r2SCAN meta-GGA run on Ta(BF4)F4 (space group C2/m) finished: total magnetic moment per atom = 0.00 μ_B/atom
r2SCAN meta-GGA run on Ba6Bi2O11 (space group No. 1) finished: ΔE for O2 release = 2.20 eV per molecule, first-stage gravimetric O2 release capacity = 1.1 %
r2SCAN meta-GGA run on AlZr3N5 (space group C2/m) finished: mean atomic volume = 12.8 Å^3/atom
r²SCAN+U run on Ca2VWO6 (space group No. 14) finished: total magnetic moment per atom = 0.00 μ_B/atom
r²SCAN+rVV10 run on ZnSnSb2 (space group I-42d), (101) surface (remark: may be polar) finished: specific surface energy = 0.72 J/m^2
r²SCAN+rVV10 run on HfFe3Ag2As4 (space group No. 99) (remark: the magnetic order is undecided) finished: maximum on-site magnetic moment = 2.98 Bohr magnetons, magnetization = 0.58 T, Fermi-level spin polarization magnitude = 23 %
r2SCAN meta-GGA run on SrTi2H6 (space group No. 194) finished: mean atomic volume = 9.6 Å^3/atom
HSE06 hybrid DFT run on Y3NiBS7 (space group No. 173) finished: theoretical electronic band gap = 2.70 eV
r2SCAN meta-GGA run on Nb7Ge (space group No. 63) finished: theoretical electronic band gap = 0.00 eV
HSE06 hybrid DFT run on MgMnVO3 (space group No. 156) finished: theoretical smallest valence-to-conduction band separation at the same k-point = 2.66 eV
r²SCAN+rVV10 run on chalcopyrite MgSnSb2 finished: theoretical electronic band gap = 0.80 eV
r2SCAN meta-GGA run on beta-diniobium carbide finished: total magnetic moment per atom = 0.00 μ_B/atom
r²SCAN+rVV10 run on Ti2SnO5 (space group No. 14) finished: total magnetic moment per atom = 0.00 μ_B/atom
r2SCAN meta-GGA run on NbMn3Os2 (space group No. 155), spin polarization neglected finished: formation energy = 0.38 eV/atom
r2SCAN meta-GGA run on Fe5Si3(10-12) slab (space group No. 193) finished: specific surface energy = 1.80 J/m^2
r²SCAN0 run on boron phosphate (BPO4) (space group No. 7) finished: formation energy = -2.55 eV/atom
r²SCAN+rVV10 run on β-indium monoselenide finished: mass per unit volume = 5.44 g cm⁻³, ΔE vs. competing phases = -41 meV/atom, cohesion energy = 3.33 eV/atom [measured: density 5.55 g/cm³ (hexagonal)]
r2SCAN meta-GGA run on Cu4GeO4 (space group No. 86) finished: total magnetic moment per atom = 0.00 μ_B/atom
r2SCAN meta-GGA run on Gd2MoO5 (space group No. 84) finished: total magnetic moment per atom = 0.00 μ_B/atom
a learned potential, harmonic, on a structure that the potential relaxed and DFT didn't run on InGaSb4 (space group No. 8) finished: minimum optical mode frequency at Γ from a machine-learning force field (MLFF, imaginary modes negative) = 5 cm-1, highest Γ-point phonon frequency without LO-TO splitting (machine-learning potential) = 231 cm-1, lowest phonon frequency at cell-doubling wavevectors from a machine-learning potential (negative if imaginary) = 2 cm-1, frequency of the most unstable phonon mode with a machine-learned interatomic potential (negative, or 0 if all modes are stable) = 0 cm-1, MLIP maximum phonon frequency = 231 cm-1, average vibrational frequency calculated with a machine-learned force field = 123 cm-1
r2SCAN meta-GGA run on Cs2CI (space group No. 122) finished: total magnetic moment per atom = 0.00 μ_B/atom
r²SCAN+rVV10 run on Y2Sc2ZrP3 (space group P21/m) finished: maximum on-site magnetic moment = 0.29 Bohr magnetons, magnetization = 0.00 T, Fermi-level spin polarization magnitude = 0.00 %, magnetic energy difference ΔE = E_other − E_FM (lowest-energy other order) = -26 meV per magnetic atom
r²SCAN+rVV10 run on wurtzite MgSe (space group P63mc), no spin finished: mass per unit volume = 3.29 g cm⁻³, cohesion energy = 3.71 eV/atom [measured: MgSe (phase not stated): cohesive energy 662 kJ/mol, or 3.43 eV per atom (heats of formation); MgSe (rock salt, Fm-3m): density 4.2 g/cm³]
r2SCAN meta-GGA run on NaLaRu4As4 (space group No. 99) finished: K_0 = 138 GPa